First-principles data

## W₃MoSe₆Te₂ in P-6m2, neutral antisite tungsten on the selenium sublattice (WSe) (site 1 of 3), 36-atom cell
rev-vdW-DF2 results
remark: doubtful: the moment doesn't fit the electron count, so bands are partly filled on this k-mesh
total spin moment per cell: 0.875 Bohr magnetons
highest spin moment of any atom: 0.405 Bohr magnetons

## gamma-CuCl, sulfur incorporated on the chlorine sublattice (SCl), 1 in 16
GGA-PBE results
lattice constant a: 5.425 Å
mean dopant-site bond length (CN = 4): 2.171 Å
atomic volume change ΔΩ/Ω_0: -0.005 %

## InGaAs₂ in P3m1, silicon incorporated on the arsenic sublattice (SiAs) (next to 3 Ga and 1 In), 1 in 18
GGA-PBE results
calculated occupied-unoccupied gap: 0.000 eV

## WNbSi4, (001) film, about 12 Å thick, with Ge for the outermost Si
GGA-PBEsol results
calculated band gap: 0.00 eV

## In₄B₂As₅P in P1
GGA-PBEsol results
D_calc: 5.574 g/cc
mean nearest-neighbor separation: 2.234 Å
lattice constant a: 6.840 Å
b-axis lattice constant: 6.856 Å
cell length c: 6.941 Å
average nearest-neighbor distance for arsenic atoms: 2.129 Å

## KNaLi₂Te₂ in Pmma, (110)-oriented surface, 7.0 Å film
GGA-PBEsol results
calculated E_g^dir: 1.789 eV

## Ga₆P₃Sb₂As in C2
GGA-PBE results
formation enthalpy: -0.27 eV per atom

## Si₂GeO₆ in C2
SevenNet-0 (machine-learned potential) results
V/N: 13.7 Å³/atom

## ZnSnSb2 in I-42d, (110) surface, 4.4 Å film
PBE+D3 results
ionization energy: 4.70 eV

## LaNi2Ge2 in I4/mmm, (100) surface, 8.3 Å film
r²SCAN results
E_vac − E_F: 3.95 eV

## WMo3 in P4/mmm
PET-OMAD-S (machine-learned potential) results
formation enthalpy: 0.00 eV per atom

## CoAuSi₄ in R-3m, (11-20)-oriented surface, 5.9 Å film
GGA-PBE results
density of states within about 0.2 eV of the Fermi energy: 0.451 states/eV per atom

## Ti₃Ta₂NbC₆ in C2/m, (100)-oriented surface, 14.0 Å film
r²SCAN results
remark: doubtful: it includes the strain energy of another functional's geometry
surface energy γ: 3.71 J m-2

## WMoSi₄ in Cmmm, (100)-oriented surface, 4.6 Å film
GGA-PBE results
density of states within about 0.2 eV of the Fermi energy: 0.727 states/eV per atom

## PtCu₆ in C2/m, (100)-oriented surface, 8.6 Å film
r²SCAN results
density of states within about 0.2 eV of the Fermi energy: 0.342 states/eV per atom

## LiNbO3-type LiTaO₃, (11-20)-oriented surface, 10.3 Å film
WC results
remark: doubtful: it includes the strain energy of another functional's geometry
surface energy γ: 1.44 J m-2

## MgZnO₂ in P4/mmm, (110)-oriented surface, 4.2 Å film
GGA-PBEsol results
ionization energy: 4.62 eV

## Ge3Si2C in P3m1, Al substituting for Si (next to 4 Ge), 1 in 8
GFN1-xTB (tight binding) results
density of states within about 0.4 eV of the Fermi energy: 0.171 states/eV per atom

## AlGaPAs in I2₁2₁2₁
HSE results
remark: doubtful: it includes the strain energy of another functional's geometry
ΔE_mix vs. P-4m2 Al₂PAs and P-4m2 Ga₂PAs: 2.617 meV/atom

## Ta₃Nb₃C₂N₄ in Cm
GGA-PBE results
formation enthalpy: -0.89 eV per atom

## Al₂InGaTe₃Se in Immm, (010)-oriented surface, 5.8 Å film
PET-OMat-S (machine-learned potential) results
surface energy γ: 0.08 J m-2

## HfTiN₂ in C2/m
PET-OMAD-S (machine-learned potential) results
formation enthalpy: -1.93 eV per atom

## La₂MnCoSi₂ in P-4m2
GGA-PBEsol results
lattice constant a: 4.063 Å
cell length c: 7.006 Å
D_calc: 6.431 g/cc
mean nearest-neighbor separation: 2.545 Å
Mn–neighbour distance averaged over the 4 closest atoms: 2.321 Å

## YAuZn4 in P6/mmm, (11-20) surface, 6.6 Å film
r²SCAN+rVV10 results
remark: doubtful
density of states within about 0.2 eV of the Fermi energy: 0.569 states/eV per atom